formula  space group  experiment  theory  result
Y4Zr3O12  P-1  -  HSE06 hybrid DFT  calculated minimum direct band gap 5.96 eV; calculated band gap with SOC 5.83 eV
layered perovskite Nb₂Sr₂O₇  Cmc2₁  band gap = 3.9 eV (layered perovskite), density = 5.1 g/cm³ (X-ray density)  HSE06 hybrid DFT  calculated minimum direct band gap 4.42 eV; crystal density 5.15 g/cm3; energy relative to the most stable decomposition products -17 meV/atom
Y4MgS7  Cm  -  HSE06 hybrid DFT  calculated minimum direct band gap 2.26 eV
BeAg₂GeO₄  Pc  -  HSE06 hybrid DFT  calculated minimum direct band gap 2.48 eV; calculated band gap with SOC 2.27 eV; crystal density 6.27 g/cm3; energy relative to the most stable decomposition products 27 meV/atom
Te₂SeO₇  Pmn2₁  -  HSE06 hybrid DFT  calculated minimum direct band gap 4.70 eV
B4 MgSe  -  MgSe (rock salt, Fm-3m): density = 4.21 g/cm³; MgSe (zinc blende, F-43m): band gap = 4.05 eV (300 K)  HSE06 hybrid DFT  calculated minimum direct band gap 3.60 eV; crystal density 3.25 g/cm3; energy relative to the most stable decomposition products -698 meV/atom
magnesium chromium oxide (MgCrO₄)  Cmcm  -  r2SCAN meta-GGA  calculated minimum direct band gap 2.76 eV
Ba2HfO4  I4/mmm  -  r²SCANh  calculated minimum direct band gap 4.82 eV; crystal density 7.37 g/cm3; energy relative to the most stable decomposition products -10 meV/atom
K₂Si₂S₅  C2/c  -  HSE06 hybrid DFT  calculated minimum direct band gap 4.32 eV
Ca5(BO3)3F  Cm  -  HSE06 hybrid DFT  calculated minimum direct band gap 6.11 eV
strontium copper fluoride (SrCuF₄)  I4/mcm  -  HSE06 hybrid DFT  calculated minimum direct band gap 5.63 eV; calculated band gap with SOC 5.54 eV
SrZn2O3  Immm  -  HSE06 hybrid DFT  calculated minimum direct band gap 3.62 eV; calculated band gap with SOC 2.98 eV; crystal density 5.96 g/cm3; energy relative to the most stable decomposition products 45 meV/atom